Simulation summary

With BEEF-vdW, we obtain for SnSi₃CGe₃(010) (Amm2, orthorhombic) (film 20.6 angstroms in thickness) (remark: doubtful: it includes the strain energy of another functional's geometry) a surface energy of 0.30 J/m2.
With PET-OMat-S (machine-learned potential), we obtain for CaTaGe (P4/nmm, tetragonal) (remark: without LO-TO splitting) a highest zone-center phonon of 209 cm-1.
Calculations on HfSnO₄(010) (P2/c, monoclinic) (film 11.5 angstroms in thickness) with r²SCAN yield a calculated band gap of 3.39 eV.
With rev-vdW-DF2, we obtain for a neutral vacancy on the selenium sublattice (V_{Se}) (next to 2 Hf and 1 Ta) in TiHfTaSe₆ (P1, triclinic) (36-site supercell) a density of states within about 0.4 eV of the Fermi level of 0.428 states/eV per atom.